First-principles data

We ran PBEsol on rhombohedral ordered Cd0.75Zn0.25S0.5Te0.5 [R3m] and found that its V/N is 27.7 A^3/atom.